Compound & Functional & d(Si_ads–W_surf), shortest [Å] & C–N bond distance in the adsorbate [Å] & N–Si bond distance in the adsorbate [Å] \\
\hline
SiN(CH$_3$)$_2$ on W(110) & rev-vdW-DF2 & 2.46 & 1.46 & 1.71 \\